DFT results

BaNbB₂O₆ (R-3) was studied in DFT (r2SCAN), where its conduction-band effective mass parallel to the ab plane equals 1.9 mₑ and its m_e*[001] equals 5.3 mₑ.